Computed values

the aqueous cleavage of the Si-Si bond of SiH(OH)-SiH2 in the ring SiH(OH)(SiH2)5 (a cluster model of amorphous silicon) by water (3 additional explicit water molecules, pure water, direct pathway without an adduct) was studied in LC-ωPBE-D3(BJ)/SMD//B3LYP-D4 (remark: this method missed its lab check), where its Gibbs free energy barrier at 25 °C (largest rise from the reactants or any preceding minimum) equals 106.7 kJ mol⁻¹ and its log10 k (Eyring, per bond, k in s⁻¹, 25 °C, pure water) equals -5.9.
Within DFT-HSE06, B on Si's site next to C on Si's site in β-Si3N4 (space group P63/m) (net spin 0 μB at charge -1 and 1 μB at charge -2) (remark: the pair isn't bound at some charges; from an extrapolated curve; such values missed their lab check) is found to have a Franck–Condon relaxation energy in charge state -2 after a vertical transition from charge state -1 of 2.33 eV and a S (q = -2, from the q = -1 geometry) of 51.
Within DFT-HSE06, an Ag_Si center in beta-SiC (3C polytype, charge +1, spin 1, about C3v symmetry, nucleus: C with 4 Si at 1.89 Å, 2.92 Å from the atom with the most spin, mean of 3 alike) is found to have a carbon-13 contact hyperfine coupling of 4.63 MHz, a dipolar part of the ¹³C hyperfine interaction, (A∥ − A_iso)/2 of 1.76 MHz, a N↑ − N↓ in the atom's Voronoi cell of 0.030 electrons, an atomic s spin population ρs (PAW sphere) of 0.002 electrons and a site-projected net spin of p character (PAW sphere) of 0.018 electrons.
Within HSE06 (relaxed in HSE06) + transition-state theory with r2SCAN prefactors, the F_O defect in a-In-Ga-Zn-O with a cation ratio of In:Ga:Zn = 2:1:3 (averaged over sites) (remark: a learned potential made the glass; not checked against measurements; a lower hop is often missed; one hop doesn't show how mobile it is) is found to have a log10(rate/s⁻¹) of the lowest-barrier F hop to a new site, q = +1, T = 100 °C of -12.9, a log10(rate/s⁻¹) of the lowest-barrier F hop to a new site, q = +1, T = 250 °C of -5.6 and a log10(rate/s⁻¹) of the lowest-barrier F hop to a new site, q = +1, T = 400 °C of -1.6.
A Ga atom (neighbours O at 1.91, 1.91, 1.96 and 2.01 Å; H at 1.57 Å; nearest metal Ga at 2.77 Å; 1.57 Å from the defect) at an O vacancy with one H 2.1 Å away (charge -1; as H on metal; the missing O was bonded to 3 Ga; the metals nearest to the vacant site are Ga at 1.4 Å, Ga at 1.6 Å, Ga at 2.2 Å, Ga at 3.2 Å and Ga at 3.6 Å) in Ga2O3 in the amorphous state was studied in HSE06 ΔSCF on r2SCAN geometries (remark: not checked against measurements; a learned potential made the glass; metals trap two of the electrons; without the cell's charged background, about 0.2 eV higher per unit of positive charge), where its Ga 2p XPS binding energy shift vs. the mean over Ga atoms in the defect-free film equals -0.41 eV.
B migration by the interstitial mechanism in ZrSi2 (space group Cmcm) (at rest B takes a site of Si and pushes that atom out, in the fastest direction, along [100], under 1 bar each of B2H6 and H2, as if the solution stayed dilute and no compound formed) was studied in r2SCAN+rVV10 + harmonic transition-state theory on rescaled r2SCAN geometries and vibrations (remark: not checked against measurements; one saddle of the network is mostly a move of host atoms, with an assumed prefactor; an unconverged hop may be higher), where its log₁₀ of the permeability Φ (atoms m⁻¹ s⁻¹) at 100 °C equals -19.0, its log₁₀ of the permeability Φ (atoms m⁻¹ s⁻¹) at 400 °C equals 2.1 and its log₁₀ of the permeability Φ (atoms m⁻¹ s⁻¹) at 800 °C equals 12.1.
Within r2SCAN+rVV10, a surface O atom (bonded to H and Al, and to Al of the adsorbate; donating an H bond to O; 0.2 Å above the adsorbate-free surface's top heavy atom) beside the adsorbed product of the step O-AlMe2* + O → O-AlMe(CH2)* + OH (earlier: AlMe3 monomer binds at O-H and loses Me as CH4) on hydroxylated α-Al2O3(0001), with 15.3 bridging OH per nm² (coverage 0.73 per nm²) (remark: the product may have lower forms) is found to have an O–H bond length of 0.99 angstrom, an O–Al bond length of 1.89 angstrom, a r(O_surf–Al_ads) of 1.88 angstrom and a d(H···O) of the donated H-bond of 1.82 angstrom.
Within ωB97M-V//ωB97X-D3(BJ), the gas-phase reaction GaF3 + CH3CH2OH → Ga(CH3CH2O)F2 + HF is found to have an enthalpy change from reactants to products at 298 K of 15.1 kJ mol⁻¹, a ΔG_rxn (100 °C, 1 bar) of 19.5 kJ mol⁻¹, a ΔG_rxn (200 °C, 1 bar) of 21.3 kJ mol⁻¹, a ΔG_rxn (300 °C, 1 bar) of 23.0 kJ mol⁻¹ and a ΔG_rxn (400 °C, 1 bar) of 24.7 kJ mol⁻¹.
Within r2SCAN on HSE06 geometries, the Al_Si-Li_i associate in alpha-quartz SiO2 (space group P3221) (charge -1, spin 1/2, about C1 symmetry, nucleus: O with 2 Si at 1.60 to 1.63 Å, 3.63 Å from the atom with the most spin) (remark: this charge is never the stable one) is found to have an oxygen-17 quadrupole coupling constant (QCC) of -5.07 MHz and a N↑ − N↓ in the atom's Voronoi cell of 0.035 electrons.
Within optB88-vdW//rev-vdW-DF2, C2H4 on Rh(100) (remark: the same calculation in rev-vdW-DF2 missed its lab check) is found to have an adsorption energy ΔE_ads (exothermic negative) of -1.40 eV and a reaction energy of formation from gaseous CH4 and gaseous H2 of 0.92 eV.
Within ωB97X-D3(BJ), gaseous RuH(chd)Br(CO)2 (chd: 1,3-cyclohexadiene) is found to have a permanent dipole moment of 5.53 D.
the gas-phase reaction Cu[MeC(NMe)2] + CH3 → Cu(CH3NC(CH3)NCH2) + CH4 (Me-amd: N,N'-dimethylacetamidinate) was studied in transition-state theory with Eckart tunneling on PBE0-D3(BJ)//ωB97X-D3(BJ) (remark: not checked against measurements; overstated, as the saddle lies below the reactants), where its log10 of the high-pressure-limit rate constant (cm³ molecule⁻¹ s⁻¹) at 100 °C equals -9.2, its log10 of the high-pressure-limit rate constant (cm³ molecule⁻¹ s⁻¹) at 200 °C equals -9.3, its log10 of the high-pressure-limit rate constant (cm³ molecule⁻¹ s⁻¹) at 300 °C equals -9.7 and its log10 of the high-pressure-limit rate constant (cm³ molecule⁻¹ s⁻¹) at 400 °C equals -10.2.